{"compound": "NbW3", "space_group": "Immm", "method": "DFT (LDA)", "softest optical mode frequency at q = 0 (negative if unstable) [cm^-1]": 152.7}
{"compound": "In2Se", "space_group": "P-3m1", "system": "-0.5% biaxial strain in the (11-20) plane", "method": "hybrid DFT (HSE06)", "softest optical mode frequency at q = 0 (negative if unstable) [cm^-1]": 78.55}